Simulation summary

Within a fit to the RPA's screening (on r²SCAN's bands), tristrontium tellurate (Sr3TeO6) (space group #14) is found to have a screening wavenumber of 1.41 Å⁻¹. La2(HPO3)3 (space group Pnma) was studied in a fit to the RPA's screening (on r²SCAN's bands), where its screening wavenumber equals 1.37 Å⁻¹.